Simulation summary

Crystal & Space group & System & Method & Remark & Result & experimental value \\
\hline
Al3In2N3Sb2 & Cm & - & PBE & - & cell volume per atom 19.2 A^3/atom & - \\
ordered Hf₀.₂₅Zr₀.₅Ti₀.₂₅O₂ & P2/m, no. 10 & - & PET-OMat-S (machine-learned potential) & - & cell volume per atom 12.4 A^3/atom & - \\
ordered Hf₀.₅Ti₀.₅SnO₄ & P3m1, no. 156 & +1.5% uniaxial strain along [0001] & PBE & - & directional harmonic mean hole mass ⟨1/m_h*⟩⁻¹ 3.760 m_e; E(ε) − E(0) 1.031 meV/atom; uniaxial stress (tension positive) 0.828 GPa & - \\
ordered W₀.₂₅Mo₀.₇₅S₁.₅Se₀.₅ & P3m1, no. 156 & +2% biaxial strain in the (0001) plane & GFN1-xTB (tight binding) & doubtful: it relaxed to a cell whose proportions differ from the given one's by over 8% & E(ε) − E(0) 8.083 meV/atom; avg. in-plane stress (+ = tension) 3.487 GPa & - \\
ordered PdSi₀.₂₅Ge₀.₇₅ & Pm, no. 6 & - & r2SCAN & - & near-Fermi-level density of states (DOS, window half-width ≈ 0.2 eV) 0.281 states/eV per atom & - \\
ordered Ga₀.₅Al₀.₅Sb₀.₂₅As₀.₇₅ & R3m, no. 160 & +4.5% biaxial strain in the (11-20) plane & PBEsol & - & (112̄0) out-of-plane strain -2.204 % & - \\
Mn₂ZnTe₃ (manganese zinc telluride) & P3̄m1, no. 164 & -1% uniaxial strain along [0001] & MACE-MPA-0 (machine-learned potential) & - & E(ε) − E(0) 0.417 meV/atom; uniaxial stress (tension positive) -0.551 GPa & - \\
TaAl5 & P-3m1 & - & PBE & - & near-Fermi-level density of states (DOS, window half-width ≈ 0.4 eV) 0.471 states/eV per atom & - \\
TiZr2S6 & - & sheet, -2.4% uniaxial strain in its plane, at right angles to a shortest lattice vector & PBEsol & - & electron affinity 5.61 eV & - \\
ordered Mg₀.₅Hg₀.₅Se & P4̄m2, no. 115 & - & LDA & - & bulk elastic modulus 53 GPa & - \\
Al4PAs3 & P-43m & -1% uniaxial strain along [001] & GFN1-xTB (tight binding) & - & cell volume per atom 21.5 A^3/atom & - \\
ordered AlAs₀.₅Sb₀.₅ & P4̄m2, no. 115 & - & PBEsol & - & C33 91.86 GPa; C44 42.18 GPa & - \\
ReC2 & P63/mmc & - & LDA & - & near-Fermi-level density of states (DOS, window half-width ≈ 0.2 eV) 0.392 states/eV per atom & - \\
LuScSi2O7 & C2 & - & PBE & - & directional harmonic mean hole mass ⟨1/m_h*⟩⁻¹ 2.977 m_e & - \\
ordered W₀.₅Mo₀.₅N & P3m1, no. 156 & - & PBE & - & unit-cell parameter a 2.935 Å; c 19.07 Å; density ρ 10.78 g/cc; mean NN distance 1.994 Å; minimum first-shell coordination distance d_min of Mo 1.982 Å; maximum first-shell bond length around molybdenum 2.061 Å & - \\
Cd6Sn2Se7Te & Pm & - & PBEsol & - & enthalpy of formation -0.45 eV per atom & - \\
PtNiGe2 & Pmc21 & +2.4% biaxial strain in the (001) plane & PBE & - & unit-cell parameter a 3.684 Å; unit-cell parameter b 6.206 Å; c 5.472 Å; density ρ 10.59 g/cc; mean NN distance 2.437 Å; minimum first-shell coordination distance d_min of Ge 2.420 Å & - \\
intermetallic LuIn₃ & Pm3̄m, no. 221 & - & PET-OMAD-S (machine-learned potential) & - & shear modulus (VRH average) 19.61 GPa; modulus of elasticity (Hill average) 53.29 GPa; C11 80.60 GPa; C12 53.88 GPa; C44 25.37 GPa; Voigt-Reuss-Hill Poisson ratio ν_VRH 0.358 & - \\
SnPtS4 & - & sheet, +1% uniaxial strain along a shortest lattice vector & r2SCAN & - & directional harmonic mean hole mass ⟨1/m_h*⟩⁻¹ 0.487 m_e; E(ε) − E(0) 0.986 meV/atom; 2D uniaxial stress σ (positive in tension) 0.887 N/m & - \\
HfSnTe₂Se₂ & C2, no. 5 & +1.5% uniaxial strain along [100] & PW91 & - & calculated electronic band gap 0.45 eV & - \\
SnHfO2S & P4/mmm & - & PBEsol & - & directional harmonic mean hole mass ⟨1/m_h*⟩⁻¹ 0.118 m_e & - \\
intermetallic Ti₃MoCo₂ & Fmm2, no. 42 & +1% uniaxial strain along [100] & SevenNet-0 (machine-learned potential) & - & cell volume per atom 14.5 A^3/atom & - \\
In2HfTaSi2 & P-3m1 & - & PBEsol & - & near-Fermi-level density of states (DOS, window half-width ≈ 0.2 eV) 0.489 states/eV per atom & - \\
3C-SiC & - & - & PBE+D3 & doubtful: it includes the strain energy of another functional's geometry & enthalpy of formation -0.29 eV per atom & formation enthalpy = -62.7 kJ/mol, or -0.325 eV/atom (3C, 298 K) \\